Q: What does RPBE ΔSCF on r2SCAN+rVV10 geometries give for an N atom (bonded to 2 C and Zr, and to Rh of the surface; one of 3 alike) of intact adsorbed ZrCp(NMe2)3 on bare Rh(111) surface (adsorbed at an areal density of 1.01/nm²) (remark: its lab check passed, but had no case like this)?
A: The core-level N 1s binding energy (from the Fermi level, calibrated to one measured line) is 398.73 eV.